[DFT-r2SCAN] ZnIn (#221): avg. Bader vol. (Zn) = 18.4 Å³, avg. Bader vol. (In) = 23.0 Å³
[DFT-r2SCAN] La3Ru3Ga (#63): avg. Bader vol. (La) = 22.5 Å³, avg. Bader vol. (Ru) = 23.6 Å³, avg. Bader vol. (Ga) = 18.2 Å³
[DFT-r2SCAN] CePd2Al2 (P4/nmm): avg. Bader vol. (Ce) = 21.3 Å³, avg. Bader vol. (Pd) = 27.9 Å³, avg. Bader vol. (Al) = 9.6 Å³
[DFT-r2SCAN] Ba4Zn3In (Pmm2): avg. Bader vol. (Ba) = 35.7 Å³, avg. Bader vol. (Zn) = 35.1 Å³, avg. Bader vol. (In) = 44.1 Å³
[r2SCAN+rVV10] Y2GaTe (#63): avg. Bader vol. (Y) = 17.7 Å³, avg. Bader vol. (Ga) = 30.3 Å³, avg. Bader vol. (Te) = 39.1 Å³
[DFT-r2SCAN] Zr4GaGe (P4/mcc): avg. Bader vol. (Zr) = 19.1 Å³, avg. Bader vol. (Ga) = 22.2 Å³, avg. Bader vol. (Ge) = 22.6 Å³
[DFT-r2SCAN] Cu2Cr3HfS8 (Pmna): avg. Bader vol. (Cu) = 13.5 Å³, avg. Bader vol. (Cr) = 9.6 Å³, avg. Bader vol. (Hf) = 12.0 Å³, avg. Bader vol. (S) = 22.7 Å³
[DFT-r2SCAN] CoRh2Ir (#47): avg. Bader vol. (Co) = 10.3 Å³, avg. Bader vol. (Rh) = 13.8 Å³, avg. Bader vol. (Ir) = 15.2 Å³
[DFT-r2SCAN] Co22B6Sb (#225): avg. Bader vol. (Co) = 10.3 Å³, avg. Bader vol. (B) = 7.6 Å³, avg. Bader vol. (Sb) = 15.0 Å³
[r2SCAN+rVV10] MoO2(OH)2·H2O (#7): avg. Bader vol. (Mo) = 9.1 Å³, avg. Bader vol. (O) = 16.0 Å³, avg. Bader vol. (H) = 1.8 Å³
[DFT-r2SCAN] ZnInGa2 (P21/m): avg. Bader vol. (Zn) = 16.3 Å³, avg. Bader vol. (In) = 22.5 Å³, avg. Bader vol. (Ga) = 19.5 Å³
[DFT-r2SCAN] MgGa3 (#139): avg. Bader vol. (Mg) = 6.3 Å³, avg. Bader vol. (Ga) = 21.7 Å³
[DFT-r2SCAN] elemental ruthenium (Ru) (#194): avg. Bader vol. (Ru) = 13.5 Å³
[DFT-r2SCAN] LaScIr2Ga2 (#164): avg. Bader vol. (La) = 22.1 Å³, avg. Bader vol. (Sc) = 10.2 Å³, avg. Bader vol. (Ir) = 26.8 Å³, avg. Bader vol. (Ga) = 15.8 Å³
[r2SCAN+U+rVV10] RbCdVBr6 (#5): avg. Bader vol. (Rb) = 29.4 Å³, avg. Bader vol. (Cd) = 16.9 Å³, avg. Bader vol. (V) = 10.4 Å³, avg. Bader vol. (Br) = 38.7 Å³
[r2SCAN+rVV10] ZnSb2H4F16 (#2): avg. Bader vol. (Zn) = 8.5 Å³, avg. Bader vol. (Sb) = 8.2 Å³, avg. Bader vol. (H) = 0.9 Å³, avg. Bader vol. (F) = 14.6 Å³